Simulation summary

H-phase AlTi<sub>2</sub>C, neutral Ti monovacancy, supercell size: 32 atoms, reference: pure elements / DFT-LDA (remark: doubtful: it includes the strain energy of another functional's geometry) / E<sub>form</sub>: 5.98 eV
TaMoS2Se2 [P3m1], neutral Se vacancy (next to 3 Ta), 24-atom cell, from the pure elements / vdW-DF-cx (remark: doubtful: it includes the strain energy of another functional's geometry) / E<sub>form</sub>: 2.46 eV
NbP [I41md], neutral Nb vacancy, 36-atom cell, P-rich / GGA-PBEsol (remark: doubtful: it includes the strain energy of another functional's geometry) / E<sub>form</sub>: 2.69 eV
Ga<sub>3</sub>InN<sub>4</sub> [Amm2], neutral N monovacancy (next to 3 Ga and 1 In), in-plane biaxial strain of -0.5%, (010) orientation (pseudocubic {110}), 32-atom simulation cell, elemental phases as reference / GGA-PBE / E<sub>form</sub>: 2.29 eV
beta-WSi<sub>2</sub>, neutral W monovacancy, 27-atom simulation cell, W-rich chemical potentials / GGA-PBEsol / E<sub>form</sub>: 2.16 eV
W5MoN6 [Pmm2], neutral N vacancy (site 3 of 4), 24-atom cell, from the pure elements / GGA-PBE / E<sub>form</sub>: -0.03 eV
L12 Rh<sub>3</sub>Hf, neutral Hf monovacancy, 32-atom simulation cell, Rh-rich chemical potentials / TPSS (remark: doubtful: it includes the strain energy of another functional's geometry) / E<sub>form</sub>: 3.39 eV
Al<sub>3</sub>Ga<sub>3</sub>N<sub>5</sub>P [P3m1], neutral native N interstitial, supercell size: 36 atoms, reference: pure elements / DFT-LDA (remark: doubtful: it includes the strain energy of another functional's geometry) / E<sub>form</sub>: -1.02 eV
Ge<sub>7</sub>Si<sub>3</sub> [R3m], neutral Si monovacancy (site 1 of 3), 30-atom simulation cell, Ge-rich chemical potentials / GGA-PBE (remark: doubtful: it includes the strain energy of another functional's geometry) / E<sub>form</sub>: 2.40 eV
Sc<sub>4</sub>YN<sub>5</sub> [C2/m], neutral Sc monovacancy (site 2 of 2), supercell size: 30 atoms, reference: pure elements / GGA-PBE / E<sub>form</sub>: 8.99 eV
PbAl2SnO6 [R3], neutral Al-on-Pb antisite, 40-atom cell, from the pure elements / r²SCAN / E<sub>form</sub>: -2.25 eV
Sn<sub>3</sub>SSe<sub>2</sub> [P-3m1], neutral S monovacancy, supercell size: 24 atoms, reference: pure elements / MACE-MPA-0 (machine-learned potential) / E<sub>form</sub>: 1.37 eV
Al<sub>2</sub>YLaO<sub>6</sub> [R32], neutral O monovacancy (5-fold site), supercell size: 40 atoms, reference: pure elements / MACE-MPA-0 (machine-learned potential) / E<sub>form</sub>: 6.45 eV
gamma′-AlCu<sub>3</sub>, neutral Al monovacancy, 32-atom simulation cell, Al-rich chemical potentials / r²SCAN / E<sub>form</sub>: 2.03 eV
Sb<sub>4</sub>Se<sub>3</sub>Te<sub>3</sub> [P-1], neutral Te-on-Sb antisite defect (next to 2 Se and 4 Te), supercell size: 30 atoms, reference: pure elements / GGA-PBE (remark: doubtful: it includes the strain energy of another functional's geometry) / E<sub>form</sub>: 0.89 eV
HfOS [P213], neutral Hf vacancy, 24-atom cell, from the pure elements / r²SCAN (remark: doubtful: it includes the strain energy of another functional's geometry) / E<sub>form</sub>: 13.15 eV